When Na incorporated on the Ag sublattice in cubic Pd$_{2}$AgTe$_{4}$ (Fd$\bar{3}$m, No. 227) (1/8 substitution) is calculated with PBEsol+SOC (remark: doubtful), the energy of substitution is -0.57 eV.

We ran DFT-r2SCAN on Nb incorporated on the Pb sublattice in orthorhombic plumbic oxide (Pnma, No. 62) (1/8 substitution) and found that its energy of substitution is -7.16 eV.